At the r²SCAN+rVV10 level, aniline adsorbed on Si(111), with one Cl on each top Si atom (coverage 0.87 per nm², intact) shows a minimum nonbonded C(ads)···Cl(surf) distance of 3.32 angstrom. At the HSE level, an O vacancy near the interface of Al2O3 on As-terminated In0.5Ga0.5As(001) (5.2 Å into the amorphous Al2O3 from interface 1, the upper As-terminated (001) face of In0.5Ga0.5As against Al2O3, at a site bonded to 3 Al) (remark: one site in one model) shows an integrated spin density in charge state +1 of 1 Bohr magnetons, a shortest Al···Al separation across the vacancy, charge state +1 of 2.78 angstrom and a largest atomic Hirshfeld spin population, on Al, charge state +1 of 0.33 Bohr magnetons. At the HSE06 + Boltzmann transport with a constant relaxation time level, D022 TaPd<sub>3</sub> (DFT-r2SCAN optimised crystal structure) (remark: the same calculation in r2SCAN missed its lab check on Hall coefficients for a constant mean free path) shows a 295 K ordinary Hall coeff. (low field, B along a, − for electrons, + for holes) of 2.57 ×10⁻¹⁰ m³/C, a 295 K low-field ordinary Hall coefficient (B along c, electrons negative, holes positive) of 3.30 ×10⁻¹⁰ m³/C and a direction-averaged initial slope dρ_H/dB of the ordinary Hall resistivity at 295 K (negative if electron-like) of 2.81 ×10⁻¹⁰ m³/C. According to harmonic free energies on optB88-vdW//rev-vdW-DF2, an adlayer of PF3 on Ni/Si-terminated NiSi(010) (axes b < a < c) (1.16 nm² cell) (remark: not checked against measurements; rough, and ignores reactions) has an equilibrium coverage at 200 °C and 10 Pa PF<sub>3</sub> of 0.0 per nm², an equilibrium coverage at 300 °C and 10 Pa PF<sub>3</sub> of 0.0 per nm² and an equilibrium coverage at 400 °C and 10 Pa PF<sub>3</sub> of 0.0 per nm². At the r²SCAN+rVV10//rev-vdW-DF2 level, the surface reaction RhF<sub>6</sub>(ads) + BH<sub>2</sub>(ads) → RhF<sub>5</sub>(ads) + BH<sub>2</sub>F(ads) on Rh(111) (remark: this method puts whole depositions too far uphill; the energy of spin polarization is rev-vdW-DF2's; the slab's lower magnetic state isn't used) shows a reaction energy at infinite separation of the adsorbed species of -0.57 eV. According to HSE06 on r²SCAN geometries, an O atom (bonded to 1 In, 1 Ga and 2 Zn; 3.21 Å from the defect) at an O vacancy (charge 0; the missing O was bonded to 1 In, 1 Ga and 2 Zn; nearest metals Ga at 1.5 Å, In at 2.0 Å, Zn at 2.1 Å, Zn at 2.8 Å and Zn at 2.9 Å) in amorphous In-Ga-Zn-O (In:Ga:Zn = 5:1:6) (remark: such values missed their lab check; a learned potential made the glass) has a ¹⁷O quadrupolar coupling constant C_Q of -3.00 MHz. At the r²SCAN+rVV10//rev-vdW-DF2 level, the reaction SiHBr2* → SiBr2* + H* on Si-terminated C49-TiSi2(021) (axes a < c < b) (remark: not checked against measurements) shows a reaction energy at infinite separation of the adsorbed species of -0.35 eV. According to r²SCAN, an O atom (bonded to 2 Ga and 1 Zn; to 2 Ga and 2 Zn without the defect; 3.66 Å from the defect) at interstitial H (charge +1; as a hydroxyl; nearest metals Ga at 2.5 Å, Zn at 2.5 Å, Zn at 2.9 Å, In at 3.1 Å and In at 3.4 Å) in low-density amorphous InGaZnO<sub>4</sub> (5.24 g/cm³) (remark: not checked against measurements; a learned potential made the glass; without the cell's charged background, about 0.2 eV higher per unit of positive charge; with the core hole its sign may differ) has an O 1s binding energy shift in the initial-state approximation, relative to the O mean in the pristine film of -0.03 eV and a change in the atom's initial-state O 1s binding energy on introducing the defect of -0.78 eV. At the r²SCAN ΔSCF on r²SCAN+rVV10 geometries level, a C atom (in C4F6; bonded to 2 F and 2 C; one of 2 alike) of reacted octafluorocyclobutane (split into C4F6 (on Ta) and 2 × F (on Ta)) on bare cubic TaN(100), distorted (coverage 0.65 per nm²) (remark: not checked against measurements; the thin slab distorts; the surface is metastable, as it has a lower form; the slab is probably too thin, so it may be 0.4 eV off; other products may be lower) shows a core-level C 1s binding-energy shift (relative to C bonded to 2 F and 2 C in gaseous C4F8, after adding the adsorbate-free surface's work function) of -2.82 eV, an initial-state part of the C 1s shift (relative to C bonded to 2 F and 2 C in gaseous C4F8, after adding the adsorbate-free surface's work function) of 0.23 eV and a final-state (screening) part of the C 1s shift (relative to C bonded to 2 F and 2 C in gaseous C4F8, after adding the adsorbate-free surface's work function) of -3.05 eV. At the rev-vdW-DF2 level, the reaction Ru(dmbd)(CO)3* → Ru(dmbd)(CO)2* + CO* on Ru(10-11) (dmbd: 2,3-dimethylbutadiene) (remark: this method missed its lab check; it probably has a faster way to split) shows an intrinsic activation energy of the surface step, from the adsorbed reactant of 0.03 eV and a transition-state level on the energy profile, with the gas-phase reactant as zero of -4.41 eV. At the rev-vdW-DF2 level, BH2N(CH3)2 adsorbed on Mo(321) (remark: this method missed its lab check on binding energies) shows a free energy of adsorption with harmonic vibrational contributions at 200 °C and 10 Pa of -1.03 eV, a free energy of adsorption with harmonic vibrational contributions at 300 °C and 10 Pa of -0.76 eV and a free energy of adsorption with harmonic vibrational contributions at 400 °C and 10 Pa of -0.49 eV. At the r²SCAN level, a twin boundary on the (33-62) plane of WC-type MoP (remark: not checked against measurements) shows a grain boundary formation energy of 1.814 J/m2 and an excess volume divided by interface area, δV of 0.26 angstrom.